DFT results

Task: estimate the r2SCAN result for ordered Sn0.5Ge0.25Si0.25 in Pmm2, no. 25 (biaxially strained by +0.75% in the (001) plane).
Answer: lattice parameter a 4.274 Å, b lattice parameter 4.330 Å, unit-cell edge length c 6.079 Å, crystallographic density D_x 4.991 g/cc, mean nearest-neighbour distance 2.568 Å and shortest Sn–X distance (X in the first shell) 2.617 Å

Q: What does WC give for YZrZn2 in Fm-3m, no. 225?
A: The density of states within about 0.2 eV of the Fermi energy is 1.075 states/eV per atom and the average band velocity magnitude at E_F is 2.416 10⁵ m/s.

Q: What does PBEsol give for Na2TlInBr4 in P2/m, no. 10 ([100] axis strained uniaxially by +1.5%)?
A: The E(ε) − E(0) is 0.322 meV atom⁻¹ and the σ_uniaxial (tensile > 0) is 0.229 GPa.

Q: What does N12 give for B3PAsSb in P3m1, no. 156 (external pressure of 8 GPa)?
A: The atomic volume is 13.3 Å³ per atom.

Task: estimate the r2SCAN result for BaPbSe2 in P6_3/mmc, no. 194.
Answer: formation energy -1.48 eV per atom

Task: estimate the TASK result for Ga6As5Sb in P-4m2, no. 115.
Answer: computed lowest direct bandgap 1.193 eV

Task: estimate the PBEsol result for Pb2Cd2S3Se in R-3m (remark: without LO-TO splitting).
Answer: top zone-centre optical mode 243 cm⁻¹

Q: What does PBEsol give for CrIrAu2 in P4/mmm, no. 123?
A: The net magnetization is 0.80 μB per atom.

Task: estimate the HISS result for Ir2Rh2Cu in Cm, no. 8 (external pressure of 5 GPa).
Answer: atomic volume 13.0 Å³ per atom

Task: estimate the SevenNet-0+D3(BJ) (machine-learned potential) result for Al2Sn3SiO11 in P1, no. 1.
Answer: atomic volume 14.8 Å³ per atom

Task: estimate the PET-OMat-S (machine-learned potential) result for NaCdIrH6 in F-43m (at 2.5 GPa) (remark: without LO-TO splitting).
Answer: top zone-centre optical mode 2072 cm⁻¹

Q: What does PBEsol give for GeTi3C3Sn in Amm2?
A: The atomic volume is 15.8 Å³ per atom.